Cl substituting for Si at the coincidence interface of B20 CoSi(001) with TiN(001), one solute atom per 0.77 nm², matched at 4:9 surface cells, rotated by 0°, TiN strained by -2.4% and -2.4%
functional: RPBE
remark: the same calculation in r2SCAN missed its lab check; an idealized interface, with no sites tried inside the TiN; the interface was relaxed in a higher electronic state; the host has moments that may be an artifact
solute-induced change in the work of separation per solute atom in the Rice-Wang model, solute on the TiN side after fracture (negative = embrittling): -1.77 eV

hydroxylated anatase TiO₂(001) surface (4.7 terminal OH/nm²), surface O atom (bonded to Ti, and to Ga of the adsorbate; accepting an H bond from O; 0.1 Å below the adsorbate-free surface's top heavy atom) beside the adsorbed product of the step O-H* + GaMe3 → O-GaMe2* + CH4, coverage 0.78 per nm²
functional: r2SCAN on r2SCAN+rVV10 geometries
remark: the real surface's full reconstruction is left out; the product may have lower forms
Q_Bader of O (ground state): -1.14 e
Bader charge on O in the core-hole state, including the charge of the hole: -0.72 e